According to DFT (PBEsol), a gold dopant on an indium site in zinc-blende indium arsenide (F-43m, no. 216) (charge-neutral, N↑ − N↓ = 2) (remark: from a small supercell, whose images affect the defect strongly; the host's gap nearly or wholly closes in this functional) has an on-site force constant of Au (softest direction) of 5.4 eV/Å², an on-site force constant of Au (intermediate direction) of 5.4 eV/Å² and an on-site force constant of Au (stiffest direction) of 6.5 eV/Å².